Relaxed structures from a DFT study of these cases:
- C on O's site with added H near the interface of amorphous HfO2 on amorphous InGaZn4O7
- C on O's site near the interface of amorphous HfO2 on amorphous InGaZn4O7

They can include metastable forms and reference structures, such as a clean host or a free molecule. Learned potentials proposed many of the starting structures, and made any amorphous part.

A periodic cell (CGa11HHf40In11O156Zn44, charge +3), relaxed in r2SCAN:
264
Lattice="11 0 0 0 11 0 0 0 26.5684" pbc="T T T"
O 4.39 8.594 0.114
O 2.994 6.434 0.549
O 10.979 7.126 0.518
O 9.716 9.493 0.827
In 1.487 2.468 0.891
O 6.774 8.983 0.891
Zn 0.167 10.769 1.012
Zn 7.348 7.119 1.075
O 6.183 5.565 1.284
Zn 2.802 8.329 1.287
O 1.277 4.465 1.397
Zn 5.869 1.788 1.456
O 1.821 9.908 1.528
In 8.001 10.515 1.553
O 5.139 10.968 1.575
Zn 4.389 5.936 1.883
O 10.839 1.532 2.009
Zn 10.164 7.916 2.145
Zn 3.289 10.964 2.226
O 7.754 1.424 2.309
O 2.601 1.771 2.516
O 5.292 3.291 2.513
Zn 5.576 9.125 2.474
O 8.869 4.073 2.625
Zn 6.89 4.312 2.642
O 4.248 7.807 2.716
Ga 9.279 2.313 2.766
O 8.424 7.223 2.76
Zn 1.457 5.176 3.127
O 3.402 5.449 3.599
O 7.063 9.918 3.571
Zn 0.945 1.724 3.747
In 3.698 3.176 3.743
O 0.087 6.437 3.682
O 10.227 9.112 3.911
In 9.004 5.638 4.064
O 3.943 10.504 4.081
O 1.661 3.482 4.315
Zn 5.765 0.171 4.361
Ga 3.688 7.16 4.358
Zn 8.198 8.606 4.417
O 9.922 1.795 4.502
O 7.042 4.785 4.566
O 2.176 8.263 4.632
Ga 0.374 7.904 4.776
Zn 10.075 10.859 4.769
O 5.016 2.031 5.026
O 1.194 0.201 5.198
Ga 2.688 9.962 5.251
Zn 6.367 3.299 5.528
O 4.948 7.336 5.648
Zn 0.874 4.564 5.689
O 8.171 7.107 5.665
O 9.928 4.857 5.822
Zn 6.429 6.119 5.897
Zn 9.516 2.947 6.12
O 8.918 10.307 6.218
O 5.994 10.731 6.347
O 0.007 7.878 6.57
Zn 4.605 1.152 6.712
Zn 5.319 8.904 6.722
Ga 1.126 1.25 6.759
O 7.759 2.285 6.78
O 2.047 5.627 6.779
O 0.411 2.912 6.906
O 3.313 9.464 6.934
Ga 7.636 0.372 6.981
O 5.521 4.594 6.964
In 9.422 6.49 7.269
O 2.818 1.053 7.445
Zn 3.797 5.231 7.503
Zn 10.236 9.495 7.504
O 10.954 0.337 7.9
Zn 1.551 7.219 7.914
Zn 1.094 4.243 8.237
O 7.983 5.175 8.244
O 6.33 8.069 8.253
O 5.3 1.872 8.384
In 6.651 3.457 8.455
Ga 2.628 10.223 8.517
O 10.961 5.82 8.627
O 7.554 0.051 8.813
O 9.405 8.294 8.841
O 3.451 6.745 8.928
O 1.286 8.925 8.948
O 2.838 3.96 9.008
Zn 3.426 2.147 9.208
Zn 4.632 8.19 9.339
Ga 0.26 0.949 9.598
In 6.822 6.213 9.566
O 4.158 10.029 9.646
Zn 5.621 0.421 9.729
O 0.087 2.909 9.726
In 7.661 9.127 9.711
O 2.022 0.538 9.788
O 5.465 4.694 10.119
Ga 10.292 5.642 10.334
Zn 8.152 1.046 10.452
O 7.388 2.802 10.505
In 3.407 5.359 10.518
C 10.556 3.639 10.634
In 10.968 8.767 10.627
O 10.005 0.331 10.771
O 6.208 7.81 10.756
O 4.437 1.617 10.904
O 8.489 5.785 11.004
O 0.279 6.807 11.348
O 6.888 10.73 11.315
H 1.793 1.654 11.503
Zn 5.555 3.093 11.477
O 8.964 8.705 11.474
In 3.206 0.003 11.609
O 10.085 3.132 11.703
Zn 8.175 4.019 11.802
O 1.479 9.702 12.032
O 2.107 4.677 12.067
O 3.82 6.696 12.168
Ga 5.314 7.782 12.349
Zn 2.152 2.784 12.433
Zn 10.336 1.256 12.477
Zn 8.424 7.112 12.5
O 4.366 9.325 12.556
Zn 8.36 10.097 12.611
Zn 2.615 8.223 12.676
O 4.996 4.037 13.112
Zn 0.735 5.846 13.052
Zn 5.826 10.909 13.084
O 6.534 7.015 13.495
O 3.958 0.635 13.587
O 8.845 0.765 13.6
Zn 3.395 5.173 13.581
O 0.718 1.43 13.721
O 6.335 1.805 13.708
O 8.041 3.989 13.707
O 9.645 6.49 13.84
Zn 0.944 10.475 13.826
Zn 6.311 4.981 14.14
O 1.592 7.409 14.074
O 10.145 9.674 14.057
O 2.752 3.078 14.237
O 7.06 9.637 14.167
Ga 8.008 2.189 14.434
Hf 4.636 2.403 14.639
O 0.293 4.631 14.557
Zn 10.726 7.931 14.569
Hf 0.876 2.8 15.179
Hf 9.364 5.037 15.24
Zn 3.918 10.412 15.163
O 3.285 5.82 15.385
Hf 6.609 7.894 15.447
O 1.995 10.083 15.384
Hf 8.726 10.255 15.377
O 9.57 2.937 15.459
O 4.395 8.515 15.526
O 7.369 5.779 15.6
O 5.212 3.932 15.943
Hf 2.501 7.609 16.035
O 8.543 8.254 15.952
O 7.825 1.072 16.104
O 4.823 1.02 16.153
O 0.539 8.149 16.402
O 0.328 1.39 16.544
O 2.157 3.222 16.728
O 6.388 9.611 16.842
O 9.928 10.229 16.948
O 9.73 5.944 16.986
O 5.685 6.937 17.041
Hf 3.453 4.677 17.06
Hf 1.1 10.428 17.188
Hf 9.324 2.062 17.414
Hf 6.183 0.558 17.538
Hf 6.648 5.123 17.461
O 8.026 3.681 17.615
Hf 9.971 7.913 17.615
O 2.877 8.95 17.638
O 2.565 6.31 17.814
Hf 4.832 8.575 17.912
O 10.619 3.582 18.046
O 2.269 0.671 18.169
Hf 1.239 2.317 18.478
O 4.976 4.565 18.473
O 7.928 0.901 18.712
O 10.523 1.099 18.784
O 7.758 6.141 18.804
O 8.571 8.806 18.822
O 0.215 9.337 18.844
O 5.083 10.365 18.771
O 2.485 3.95 19.113
Hf 9.544 5.05 19.079
O 0.04 6.687 19.082
O 5.481 1.845 19.213
Hf 9.459 10.607 19.625
O 5.6 7.772 19.695
Hf 1.728 5.74 19.936
Hf 4.348 3.462 20.094
O 8.757 3.502 20.237
Hf 7.685 7.757 20.305
Hf 4.46 0.152 20.458
O 2.676 7.54 20.532
Hf 1.225 8.981 20.527
O 2.534 10.48 20.54
Hf 7.287 2.065 20.604
O 0.953 2.162 20.555
O 10.98 4.699 20.637
O 8.968 6.39 20.96
O 9.031 1.082 21.059
O 3.546 1.839 21.131
O 6.039 3.68 21.098
O 3.567 5.12 21.131
O 0.025 10.529 21.123
O 8.621 9.453 21.192
O 6.262 0.468 21.359
Hf 10.253 2.731 21.452
Hf 4.661 7.46 21.539
O 4.641 9.568 21.786
Hf 1.731 0.842 21.883
O 0.016 8.067 22.024
O 6.692 8.173 22.133
O 1.36 5.954 22.253
Hf 10.208 5.919 22.445
O 5.798 6.018 22.465
O 7.565 2.514 22.7
Hf 9.843 9.98 22.8
O 10.94 1.227 22.935
O 1.802 9.716 22.938
Hf 6.359 10.124 22.869
O 1.726 3.253 22.967
O 10.231 3.939 23.071
Hf 6.488 4.216 23.073
Hf 2.906 4.735 23.057
O 3.583 7.331 23.261
Hf 1.54 7.719 23.448
O 8.251 5.517 23.475
O 8.175 10.887 23.529
O 4.584 3.569 23.641
O 8.852 8.312 23.746
O 2.475 1.012 23.785
Hf 7.136 7.17 24.026
O 5.635 0.578 24.225
O 10.945 6.736 24.442
Hf 0.516 2.493 24.519
O 5.898 8.857 24.536
Hf 7.716 1.54 24.661
O 10.841 9.68 24.652
O 2.449 5.754 24.755
Hf 4.03 1.967 24.899
Zn 9.127 4.188 24.86
O 9.526 2.082 25.04
O 7.219 3.602 25.013
Hf 1.875 10.438 24.951
O 5.627 6.045 25.097
O 2.188 8.432 25.264
Hf 3.981 7.184 25.365
O 2.37 2.96 25.626
O 10.939 4.162 25.642
Hf 9.864 8.132 25.603
O 3.63 0.089 25.843
O 8.171 7.091 25.87
O 0.823 0.887 26.012
Hf 5.495 10.207 26.128
O 7.241 0.396 26.3
Zn 5.944 4.418 26.275
Hf 1.103 5.649 26.339
O 5.161 2.607 26.377

A periodic cell (CGa11HHf40In11O156Zn44, charge +3), relaxed in r2SCAN:
264
Lattice="11 0 0 0 11 0 0 0 26.5684" pbc="T T T"
O 4.386 8.588 0.118
O 2.982 6.44 0.548
O 10.971 7.127 0.515
O 9.708 9.497 0.826
In 1.474 2.474 0.892
O 6.759 8.989 0.914
Zn 0.158 10.774 1.013
Zn 7.326 7.122 1.071
O 6.162 5.561 1.29
Zn 2.789 8.336 1.276
O 1.259 4.472 1.391
Zn 5.854 1.789 1.463
O 1.809 9.912 1.54
In 7.993 10.522 1.551
O 5.119 10.973 1.572
Zn 4.374 5.964 1.887
O 10.827 1.54 2.017
Zn 10.155 7.92 2.139
Zn 3.273 10.975 2.233
O 7.748 1.433 2.292
O 2.584 1.781 2.526
Zn 5.556 9.151 2.492
O 5.302 3.258 2.575
O 8.851 4.087 2.629
Zn 6.873 4.32 2.65
O 4.231 7.825 2.729
Ga 9.265 2.326 2.762
O 8.409 7.236 2.757
Zn 1.443 5.196 3.114
O 3.388 5.464 3.601
O 7.036 9.948 3.595
O 0.074 6.461 3.681
Zn 0.924 1.743 3.757
In 3.674 3.186 3.76
O 10.204 9.133 3.909
In 8.985 5.655 4.063
O 3.928 10.518 4.093
O 1.636 3.505 4.309
Zn 5.736 0.193 4.406
Ga 3.664 7.176 4.369
Zn 8.175 8.614 4.394
O 9.889 1.815 4.507
O 7.024 4.799 4.578
O 2.161 8.29 4.656
Ga 0.356 7.929 4.776
Zn 10.055 10.878 4.765
O 4.961 2.043 5.094
O 1.178 0.229 5.225
Ga 2.67 9.991 5.267
Zn 6.328 3.317 5.523
Zn 0.845 4.594 5.676
O 8.141 7.133 5.66
O 4.921 7.348 5.668
O 9.899 4.885 5.823
Zn 6.408 6.129 5.905
Zn 9.476 2.976 6.119
O 8.933 10.352 6.246
O 5.977 10.772 6.395
O 10.982 7.915 6.568
O 2.015 5.683 6.739
Zn 5.298 8.928 6.721
Zn 4.583 1.177 6.796
Ga 1.089 1.276 6.788
O 7.714 2.313 6.809
O 0.375 2.939 6.884
Ga 7.641 0.398 6.994
O 5.476 4.587 6.966
O 3.311 9.528 6.957
In 9.394 6.528 7.264
O 2.777 1.094 7.503
Zn 3.752 5.259 7.469
Zn 10.251 9.537 7.53
Zn 1.527 7.252 7.9
O 10.971 0.364 7.97
Zn 1.028 4.274 8.22
O 7.938 5.208 8.227
O 6.311 8.12 8.254
O 5.228 1.869 8.544
In 6.597 3.48 8.473
Ga 2.59 10.271 8.54
O 10.928 5.857 8.62
O 7.567 0.075 8.826
O 9.399 8.31 8.837
O 2.787 4.016 8.95
O 3.43 6.8 8.9
O 1.27 8.951 8.948
Zn 3.324 2.195 9.244
Zn 4.616 8.229 9.349
In 6.796 6.242 9.566
Zn 5.662 0.364 9.689
Ga 0.253 0.994 9.685
O 10.978 2.946 9.664
In 7.662 9.137 9.701
O 4.146 10.087 9.68
O 2.01 0.542 9.869
O 5.426 4.729 10.088
Ga 10.244 5.668 10.326
Zn 8.146 1.084 10.493
O 7.293 2.809 10.529
In 3.37 5.401 10.473
C 10.457 3.665 10.59
In 10.945 8.785 10.631
O 6.174 7.84 10.747
O 9.961 0.313 10.79
O 8.439 5.805 11.004
O 3.964 1.964 11.141
O 0.237 6.819 11.347
O 6.796 10.793 11.298
Zn 5.492 3.146 11.462
O 8.917 8.716 11.463
H 1.166 1.836 11.556
O 9.958 3.137 11.635
In 3.213 10.944 11.625
Zn 8.108 4.044 11.82
O 2.105 4.675 11.996
O 1.475 9.66 12.025
Zn 2.314 2.739 12.196
O 3.818 6.673 12.159
Ga 5.307 7.756 12.355
Zn 10.459 1.315 12.464
Zn 8.413 7.124 12.516
O 4.343 9.288 12.557
Zn 8.385 10.141 12.585
Zn 2.599 8.172 12.667
Zn 0.729 5.802 13.018
O 5.014 4.055 13.134
Zn 5.832 10.884 13.122
O 8.886 0.774 13.547
O 6.536 7.008 13.496
O 3.965 0.586 13.582
Zn 3.364 5.126 13.559
O 6.329 1.785 13.712
O 8.034 3.968 13.727
O 0.721 1.264 13.846
O 9.63 6.444 13.829
Zn 0.929 10.357 13.844
O 10.116 9.601 14.027
O 2.747 3.023 14.106
O 1.574 7.37 14.067
O 7.072 9.627 14.145
Zn 6.311 4.969 14.182
Ga 8.019 2.159 14.413
O 0.293 4.58 14.509
Hf 4.625 2.395 14.617
Zn 10.706 7.868 14.579
Hf 0.921 2.75 15.126
Hf 9.379 4.988 15.235
Zn 3.924 10.388 15.17
O 9.598 2.892 15.442
O 3.275 5.795 15.371
Hf 6.614 7.88 15.446
O 2.017 9.989 15.395
Hf 8.739 10.234 15.359
O 4.406 8.491 15.529
O 7.387 5.775 15.606
O 5.215 3.913 15.933
Hf 2.499 7.593 16.024
O 8.548 8.243 15.953
O 4.824 1.004 16.135
O 7.835 1.052 16.084
O 0.534 8.12 16.4
O 0.379 1.393 16.573
O 2.226 3.174 16.67
O 6.395 9.599 16.824
O 9.951 10.24 16.917
Hf 3.473 4.658 17.049
O 9.754 5.923 16.971
O 5.691 6.917 17.039
Hf 1.116 10.408 17.186
Hf 9.352 2.041 17.393
Hf 6.194 0.547 17.517
Hf 6.671 5.114 17.463
O 8.058 3.675 17.588
Hf 9.97 7.889 17.61
O 2.884 8.915 17.649
O 2.557 6.283 17.813
Hf 4.839 8.56 17.905
O 10.644 3.569 18.036
O 2.296 0.637 18.175
Hf 1.267 2.293 18.447
O 4.997 4.554 18.468
O 7.938 0.892 18.697
O 10.535 1.089 18.784
O 7.787 6.14 18.789
O 8.573 8.804 18.808
O 0.214 9.328 18.83
O 5.099 10.352 18.755
O 2.506 3.929 19.076
Hf 9.566 5.029 19.063
O 0.044 6.682 19.078
O 5.488 1.833 19.202
Hf 9.464 10.601 19.616
O 5.612 7.76 19.691
Hf 1.747 5.73 19.897
Hf 4.358 3.448 20.083
O 8.767 3.49 20.224
Hf 7.699 7.752 20.301
Hf 4.463 0.14 20.437
O 0.977 2.146 20.537
O 2.682 7.527 20.518
Hf 1.225 8.966 20.513
O 2.54 10.459 20.537
Hf 7.294 2.053 20.599
O 0 4.685 20.617
O 8.974 6.38 20.961
O 9.036 1.072 21.057
O 3.557 1.823 21.125
O 6.046 3.672 21.09
O 3.561 5.103 21.113
O 0.035 10.52 21.115
O 8.643 9.434 21.179
O 6.266 0.45 21.343
Hf 10.275 2.72 21.428
Hf 4.666 7.457 21.53
O 4.637 9.559 21.777
Hf 1.739 0.826 21.875
O 0.023 8.067 22.022
O 6.697 8.175 22.13
O 1.358 5.954 22.255
Hf 10.217 5.909 22.439
O 5.798 6.013 22.46
O 7.551 2.498 22.697
Hf 9.843 9.975 22.789
O 10.946 1.224 22.92
O 1.809 9.718 22.944
Hf 6.337 10.124 22.872
O 1.724 3.258 22.961
O 10.228 3.929 23.049
Hf 2.905 4.739 23.046
Hf 6.485 4.207 23.069
O 3.583 7.326 23.252
Hf 1.54 7.718 23.446
O 8.247 5.506 23.482
O 8.165 10.87 23.518
O 4.581 3.567 23.64
O 8.857 8.3 23.738
O 2.464 1.021 23.788
Hf 7.137 7.167 24.018
O 5.625 0.579 24.224
O 10.947 6.734 24.444
Hf 0.519 2.488 24.508
O 5.884 8.849 24.537
O 10.836 9.681 24.648
Hf 7.717 1.528 24.65
Zn 9.122 4.173 24.846
O 2.453 5.753 24.753
Hf 4.023 1.972 24.904
Hf 1.869 10.439 24.95
O 9.527 2.075 25.023
O 7.208 3.585 25.012
O 5.626 6.042 25.096
O 2.188 8.433 25.264
Hf 3.982 7.184 25.359
O 2.362 2.962 25.629
O 10.935 4.159 25.628
Hf 9.86 8.133 25.598
O 3.625 0.088 25.84
O 8.158 7.107 25.872
O 0.817 0.888 26.016
Hf 5.485 10.203 26.131
O 7.234 0.386 26.291
Zn 5.937 4.418 26.269
Hf 1.095 5.652 26.326
O 5.138 2.618 26.396

A periodic cell (CGa11HHf40In11O156Zn44, charge +3), relaxed in r2SCAN:
264
Lattice="11 0 0 0 11 0 0 0 26.5684" pbc="T T T"
O 4.367 8.552 0.133
O 2.973 6.409 0.548
O 10.967 7.098 0.491
O 9.705 9.462 0.822
In 1.466 2.442 0.892
O 6.724 8.947 0.944
Zn 0.16 10.737 1.011
Zn 7.303 7.082 1.053
O 6.138 5.517 1.305
Zn 2.783 8.299 1.313
O 1.246 4.438 1.406
Zn 5.84 1.743 1.471
In 7.98 10.467 1.549
O 1.793 9.871 1.577
O 5.096 10.932 1.579
Zn 4.356 5.948 1.911
O 10.823 1.501 2.023
Zn 10.166 7.878 2.127
O 7.738 1.373 2.291
Zn 3.257 10.942 2.256
O 2.571 1.751 2.532
Zn 5.516 9.105 2.529
O 5.317 3.168 2.642
O 8.84 4.021 2.606
Zn 6.858 4.268 2.653
O 8.41 7.187 2.718
Ga 9.253 2.261 2.766
O 4.185 7.776 2.784
Zn 1.411 5.124 3.156
O 3.373 5.398 3.601
O 0.065 6.454 3.641
O 7.012 9.909 3.618
Zn 0.909 1.704 3.763
In 3.656 3.141 3.784
O 10.18 9.096 3.931
In 8.995 5.596 4.01
O 3.929 10.482 4.114
Zn 8.156 8.543 4.343
Zn 5.727 0.165 4.441
O 1.621 3.455 4.361
Ga 3.592 7.088 4.438
O 9.865 1.737 4.52
O 7.042 4.72 4.589
O 2.137 8.286 4.667
Ga 0.345 7.892 4.777
Zn 10.028 10.811 4.834
O 1.191 0.216 5.24
O 4.913 1.989 5.152
Ga 2.666 9.965 5.288
Zn 6.3 3.255 5.525
O 8.132 7.054 5.588
O 4.926 7.325 5.657
Zn 0.952 4.564 5.814
O 9.952 4.811 5.756
Zn 6.38 6.066 5.873
Zn 9.478 2.929 6.101
O 8.961 10.237 6.352
O 5.98 10.75 6.438
O 2.166 5.864 6.494
O 10.975 7.841 6.58
Zn 5.269 8.908 6.696
Ga 1.095 1.267 6.785
O 7.72 2.254 6.812
Zn 4.562 1.133 6.865
O 0.377 2.926 6.913
Ga 7.668 0.343 7.01
O 5.434 4.53 6.963
O 3.276 9.558 7.01
In 9.386 6.381 7.136
Zn 3.704 5.228 7.455
O 2.744 1.109 7.617
Zn 10.361 9.422 7.606
O 10.953 0.331 7.923
Zn 1.56 7.225 7.864
O 7.883 5.179 8.146
O 6.282 8.133 8.232
In 6.597 3.453 8.466
Zn 0.837 4.071 8.487
O 5.206 1.854 8.607
O 10.955 5.795 8.583
Ga 2.535 10.327 8.613
O 7.618 0.043 8.858
O 2.725 4.106 8.941
O 3.376 6.882 8.89
O 9.284 7.919 8.855
O 1.121 9.041 8.964
Zn 3.31 2.288 9.284
Zn 4.601 8.288 9.337
In 6.77 6.25 9.49
Ga 0.186 1.022 9.602
Zn 5.683 0.343 9.714
O 10.914 2.829 9.717
In 7.689 9.107 9.662
O 4.103 10.136 9.724
O 1.912 0.57 10.02
Ga 10.051 6.526 10.013
O 5.392 4.776 10.07
Zn 8.169 1.124 10.505
O 7.289 2.845 10.512
In 3.368 5.517 10.486
O 6.234 7.879 10.704
O 10.027 0.238 10.821
H 0.293 4.396 10.93
O 8.51 5.875 10.896
In 0.105 9.155 10.909
C 0.21 3.303 11.065
O 3.815 2.142 11.21
O 0.247 7.087 11.272
O 6.792 10.877 11.327
O 8.95 8.779 11.424
Zn 5.489 3.224 11.476
Zn 8.427 4.041 11.634
In 3.254 0.092 11.706
O 10.081 3.063 11.852
Zn 2.019 2.941 12.06
O 2.178 4.952 12.092
O 3.931 6.811 12.153
O 1.634 9.768 12.206
Ga 5.41 7.875 12.329
Zn 8.464 7.146 12.474
Zn 10.31 1.278 12.555
O 4.469 9.414 12.578
Zn 8.283 10.139 12.569
Zn 2.759 8.263 12.817
Zn 0.704 5.96 12.964
O 5.036 4.141 13.157
Zn 5.819 10.956 13.19
O 6.639 7.074 13.445
O 0.902 1.397 13.536
O 8.8 0.754 13.606
O 8.098 4.031 13.599
Zn 3.406 5.233 13.602
O 3.952 0.654 13.665
O 6.31 1.869 13.692
O 9.732 6.505 13.757
O 2.752 3.124 14.038
Zn 6.433 5.056 14.006
Zn 0.981 10.509 13.958
O 1.605 7.454 14.101
O 7.063 9.645 14.132
O 10.17 9.708 14.05
Ga 8 2.251 14.369
O 0.341 4.639 14.507
Hf 4.604 2.494 14.601
Zn 10.73 7.963 14.594
Hf 0.968 2.807 15.029
Hf 9.42 5.021 15.156
Zn 3.94 10.464 15.274
O 9.58 2.935 15.387
O 3.304 5.864 15.423
Hf 6.645 7.893 15.431
Hf 8.701 10.278 15.354
O 4.423 8.541 15.548
O 2.036 10.049 15.477
O 7.4 5.77 15.55
O 8.584 8.241 15.894
O 5.197 3.934 15.988
O 4.84 1.078 16.142
O 7.816 1.111 16.06
Hf 2.5 7.639 16.083
O 0.362 1.389 16.411
O 0.525 8.191 16.429
O 2.207 3.202 16.627
O 6.467 9.652 16.784
O 9.766 5.909 16.918
O 9.861 10.294 16.947
O 5.748 6.946 17.025
Hf 3.463 4.677 17.066
Hf 1.021 10.472 17.203
Hf 9.366 2.032 17.337
Hf 6.667 5.095 17.407
Hf 6.218 0.601 17.496
O 8.055 3.662 17.6
Hf 9.951 7.855 17.607
O 2.948 8.874 17.71
O 2.49 6.269 17.844
Hf 4.903 8.589 17.893
O 10.634 3.542 18.023
O 2.29 0.663 18.121
Hf 1.278 2.321 18.419
O 4.999 4.612 18.485
O 7.969 0.919 18.678
O 10.609 1.027 18.678
O 7.803 6.14 18.747
O 5.146 10.383 18.736
O 8.558 8.79 18.783
O 0.197 9.317 18.83
Hf 9.544 5.007 19.048
O 2.516 3.922 19.063
O 0.003 6.661 19.06
O 5.512 1.86 19.195
Hf 9.468 10.595 19.575
O 5.616 7.76 19.686
Hf 1.732 5.734 19.881
Hf 4.377 3.466 20.076
O 8.76 3.503 20.245
Hf 7.699 7.742 20.288
Hf 4.47 0.148 20.417
O 0.963 2.144 20.5
O 2.662 7.517 20.537
Hf 1.235 8.984 20.509
O 2.541 10.484 20.506
Hf 7.303 2.053 20.594
O 10.996 4.678 20.599
O 9.06 1.08 21.011
O 8.951 6.363 20.965
O 3.562 1.833 21.102
O 6.053 3.67 21.1
O 3.557 5.103 21.113
O 8.662 9.42 21.14
O 0.036 10.526 21.101
O 6.267 0.446 21.335
Hf 10.281 2.735 21.427
Hf 4.661 7.443 21.522
O 4.622 9.557 21.756
Hf 1.739 0.844 21.855
O 0.023 8.06 22.001
O 6.691 8.183 22.122
O 1.342 5.932 22.257
Hf 10.2 5.912 22.447
O 5.808 6.009 22.458
O 7.555 2.482 22.698
Hf 9.838 9.952 22.761
O 10.945 1.222 22.906
O 1.712 3.228 22.935
O 1.81 9.705 22.911
Hf 6.299 10.122 22.872
Hf 2.888 4.718 23.036
O 10.225 3.932 23.053
Hf 6.481 4.191 23.078
O 3.582 7.3 23.246
Hf 1.541 7.704 23.424
O 8.233 5.483 23.499
O 8.15 10.84 23.493
O 4.569 3.554 23.644
O 8.866 8.26 23.705
O 2.47 1.007 23.774
Hf 7.125 7.158 24.001
O 5.613 0.578 24.222
O 10.946 6.719 24.427
Hf 0.51 2.47 24.505
O 5.865 8.835 24.537
Hf 7.713 1.494 24.645
O 10.831 9.662 24.626
Zn 9.109 4.147 24.846
O 2.446 5.724 24.752
Hf 4.018 1.955 24.908
Hf 1.862 10.422 24.921
O 9.522 2.046 25.016
O 7.194 3.546 25.02
O 5.622 6.022 25.096
O 2.191 8.422 25.239
Hf 3.967 7.156 25.361
O 2.347 2.943 25.624
O 10.922 4.135 25.63
Hf 9.859 8.111 25.579
O 3.613 0.062 25.833
O 8.143 7.115 25.86
O 0.814 0.859 26.011
Hf 5.463 10.169 26.148
O 7.225 0.337 26.282
Zn 5.92 4.393 26.268
Hf 1.095 5.614 26.334
O 5.112 2.597 26.42
